Computed values

1. bare Mo(110) versus amorphous SiO2 with 4.1 OH per nm², initial uptake of GaCl3 after the inhibitor aniline (100 Pa; a full layer wherever it stays), precursor at 10 Pa: transition-state theory on r2SCAN+rVV10 (no better than guessing on published processes) (remark: this method missed its lab check on sticking probabilities; first steps on ideal surfaces, not a film's selectivity; one patch of a glass that a learned potential made; the limits are for a further step that takes 1 s or no time; the slab has a lower form; this approach missed its lab check on selectivity; uptake on Mo(110) is rough) log10 uptake-rate ratio, Mo(110) over SiO2, at 250 °C (lower bound) -8.0, log10 uptake-rate ratio, Mo(110) over SiO2, at 350 °C (lower bound) -8.5, upper limit of log10 of the uptake rate on Mo(110) over that on SiO2 at 250 °C 0.1, upper limit of log10 of the uptake rate on Mo(110) over that on SiO2 at 350 °C 0.4